DFT results

1. reaction ZrHCp2Cl* → ZrCp2Cl* + H* on Al-terminated D023-ZrAl3(110): RPBE//rev-vdW-DF2 (remark: this method puts whole depositions too far uphill) surface reaction energy ΔE, each adsorbate in its own cell 0.21 eV
2. Ta (Im-3m), Ar on Ta's site at the ⟨100⟩ edge dislocation, Burgers vector ⟨100⟩, line along ⟨011⟩, glide plane (011), one defect per 9.3 Å of line: PBEsol (remark: the same calculation in r2SCAN missed its lab check) segregation energy to the dislocation, sign chosen so that positive means attraction 2.15 eV
3. SiH$_3$SiH$_2$SiH$_2$ adsorbed on (112)-oriented, Si-terminated tetragonal WSi$_2$ after prior adsorption of 18.5 W atoms/nm², A = 1.24 nm²: rev-vdW-DF2 (remark: an adsorbate has partly split; an adsorbed state may be short-lived; the layer is metastable) q$_{ads}$ (Bader) -1.04 e, ΔΦ (after minus before adsorption) 0.18 eV, ω$_{max}$ of the adsorbate (harmonic) 2125 cm^-1
4. decomposition of Al(CH$_3$)$_2$Cl* to Al(CH$_3$)$_2$* + Cl* over Al/Co-terminated CoAl(110) in the presence of coadsorbed PF$_3$ (3.3 nm⁻²), A = 0.91 nm²: harmonic transition-state theory on RPBE//rev-vdW-DF2 (remark: the saddle is mainly another motion than the bond's breaking; may be too fast, as any rise to the separated fragments isn't counted) log10 of the reactive sticking coefficient at 300 °C, neglecting site blocking by the layer -10.7
5. dissociation of SiH$_2$I$_2$* into SiH$_2$I* and I* on the Si-terminated TaSi$_2$(10-12) surface precovered with 11.8 Si atoms/nm², A = 1.53 nm²: optB88-vdW//rev-vdW-DF2 (remark: the same calculation in rev-vdW-DF2 missed its lab check on clean surfaces' barriers; it binds differently on the clean surface) difference in gas-referenced transition-state energy between the covered and clean surfaces (covered − clean) 0.41 eV
6. rearranged hydroxyl-terminated (OH) hexagonal La$_2$O$_3$(0001) slab after HCl adsorption at 6.7 molecules nm⁻², cell area 1.20 nm²: rev-vdW-DF2//r2SCAN+rVV10 (remark: a rebuilt layer, which a real surface needn't reach) vacuum-level shift ΔE$_{vac}$ from the unmodified surface, with the slab-interior potential as reference 2.01 eV
7. CuAu-I ordered In$_{0.5}$Ga$_{0.5}$As, substitutional tantalum on the gallium site (Ta$_{\mathrm{Ga}}$), M$_{tot}$ = 0 μ_B at q = +2, M$_{tot}$ = 1 μ_B at q = +1: HSE06 (remark: such energies were too low in their lab check) vertical photoluminescence energy for electron capture at charge +2 0.37 eV, vertical photoionisation energy for electron release from charge state +1 0.63 eV, vertical photoionisation energy for hole release from charge state +2 0.25 eV
8. a bilayer of HfSSe (S-Hf-Se from the bottom) on HfSSe (Se-Hf-S from the bottom) sliding from AcB CaB to AcB AbC stacking, sites lettered from the bottom, anions in capitals: rev-vdW-DF2 (remark: not checked against measurements; sensitive to the choice of valence shells) γ$_{DW}$ (shear, Frenkel-Kontorova) 0.633 eV/nm, tensile domain wall energy (Frenkel-Kontorova model) 0.994 eV/nm, Frenkel–Kontorova width of a tensile-type domain wall 7.29 nm
9. hydroxyl-terminated monoclinic HfO$_2$(-111) with 2.3 terminal and 2.3 bridged OH per nm², band of the bend of OH bonded to two Hf (the 3rd highest in wavenumber of 4 such; one mode per cell) at the reacting site after the step O-H* + O-Hf(OH)3* → (O)2Hf(OH)2* + H2O (earlier: HfCl4 binds at O-H and loses Cl as HCl, then H2O replaces the grafted group's Cl with OH, releasing HCl (three times)), simulation cell of 1.3 nm²: r2SCAN+rVV10 (remark: the product may have lower forms) share of the assigned vibration in the band 74 %
10. lone Pd adatom on stepped Cu(111) at the B step (triangular microfacet): RPBE step attachment energy at the ascending step edge, relative to the terrace (negative if bound to the step) -0.658 eV
11. polar orthorhombic (Pca21) Hf0.5Zr0.5O2 with Sr on 6.25% of the cation sites and compensating vacancies on 3.12% of the O sites, (001) film at +2% biaxial strain, one quasi-random Hf15Zr15Sr2O62 cell, lowest unconstrained path found for polarization reversal in 32 formula units: HSE06 on r2SCAN+rVV10 geometries computed energy band gap (at the transition state) 5.33 eV
12. monoclinic Ga$_2$O$_3$, complex of substitutional silicon on the gallium site and substitutional carbon on the oxygen site (Si$_{\mathrm{Ga}}$–C$_{\mathrm{O}}$), charge 0, spin 1/2, on the Ga site with 4 O at a mean 1.84 Å and the O site with 3 Ga at a mean 1.87 Å, about C1 symmetry, nucleus: C with 1 Si at 1.77 Å and 2 Ga at 1.89 to 1.94 Å, part of the defect and with the most spin: DD-PBE0 on HSE06 geometries carbon-13 contact hyperfine coupling 77.0 MHz, axial component b of the carbon-13 hyperfine tensor (A∥ = a + 2b) 69.6 MHz, local spin population from Voronoi analysis 0.800 electrons
13. ordered Hf$_{0.5}$Zr$_{0.5}$O$_2$ (No. 7), complex of substitutional fluorine on the oxygen site and substitutional carbon on the oxygen site (F$_{\mathrm{O}}$–C$_{\mathrm{O}}$), polar orthorhombic phase, Hf and Zr in alternate (001) planes, charge -2, spin 1/2, on the O site with 1 Hf and 2 Zr at a mean 2.11 Å and the O site with 2 Hf and 2 Zr at a mean 2.19 Å, about C1 symmetry, nucleus: Zr with 7 O at 2.08 to 2.22 Å, 3.31 Å from the atom with the most spin: r2SCAN on HSE06 geometries (remark: hardly checked against measurements for such a metal; much of the isotropic part may be the PAW potential's error; the isotropic part is numerically unsure by about 3 MHz; the orbital term is left out, and may be large; the isotropic part lacks core polarization; in a test radical the isotropic part was over 25% off the all-electron value) ⁹¹Zr Fermi contact term A$_{iso}$ 25.1 MHz
14. intermediate, Si-C cleavage in Si(OH)F$_2$-CH$_3$ by NH$_2$O⁻ (aq), low-k OSG cluster model, 3 further explicit waters, etchant at 1 mol/L, associative path; at this point: adduct: B3LYP-D4/C-PCM Si–C(leaving group) distance 1.926 Å
15. boron incorporated interstitially at the coincidence phase boundary between Si-terminated, (111)-oriented CoSi$_2$ and (0001)-oriented titanium, 1 solute per 0.86 nm², 7:12 surface unit cell match, twist angle 10.9°, Ti strain -2.2% and -2.2%: RPBE (remark: the same calculation in r2SCAN missed its lab check; an idealized interface, with no sites tried inside the Ti; the partner has distorted; it's nearly two separate defects in one place; the fracture surfaces are metastable; the interface was relaxed in a higher electronic state; on the faces it's nearly two separate defects; the conductor would break within itself first) Rice-Wang embrittlement energy per solute atom, signed negative for embrittlers and positive for cohesion enhancers, solute ending up on the CoSi$_2$ fracture surface 1.09 eV
16. TiSi$_2$O$_6$ in non-crystalline form, one NH3 molecule, most favorable site in one cell, center to nearest glass atom 2.26 Å before insertion, shortest contact after insertion 1.79 Å for H–O, no thermal motion: r2SCAN+rVV10 (remark: a learned potential made the glass; bonds of the glass change) molecular Bader charge 0.15 e, maximum bond length in the molecule 1.032 Å, displacement of the most displaced atom of the amorphous host 0.82 Å, glass deformation energy E$_{def}$ 0.75 eV